compound; symmetry; case; method; result
BiAlSb2Te6; R3m; +1.6% biaxial strain in the (0001) plane; r2SCAN+D3(BJ); "elastic strain energy 3.748 meV per atom; mean biaxial stress (tension positive) 1.177 GPa"
rhombohedral GaP (gallium phosphide); R-3m; -; DFT (PBE); lowest optical-branch frequency at the BZ center (negative for an imaginary mode) 69.60 cm^-1